DFT results

compound  space group  system  method  remark  result
ZrRu6P4  P-6m2  -  DFT-PBEsol  -  electronic density of states near the Fermi level (within about 0.4 eV) 0.381 states/eV per atom
Bi4Pt3Te2(10-10)  P31m  thickness t = 12.2 Å  DFT-PBEsol  -  WF 4.70 eV
Au4Rh  I4/m  -  DFT-PBEsol  without LO-TO splitting  highest phonon wavenumber at q = 0 (without LO–TO splitting) 162 cm^-1
NbAgRb2Se4(100)  Fddd  thickness t = 6.0 Å  DFT-PBEsol  -  conduction band minimum below the vacuum level 3.75 eV
Sn2MgO3  Pmmn  nanosheet, 1-layer slab  MGGAC  -  conduction band minimum below the vacuum level 2.69 eV
AuPd4Nb5(110)  P4/mmm  thickness t = 3.9 Å  HISS  doubtful: it includes the strain energy of another functional's geometry  surface energy per unit area 2.19 J m-2
RhPd  -  (11-20) film, about 10 Å thick  AM05  -  WF 4.62 eV
VAgBaTe3(001)  P21/m  thickness t = 9.5 Å  DFT-PBEsol  -  electronic density of states near the Fermi level (within about 0.2 eV) 0.575 states/eV per atom; spin polarization ratio near the Fermi energy 99.93 %; largest on-site spin moment 2.066 Bohr magnetons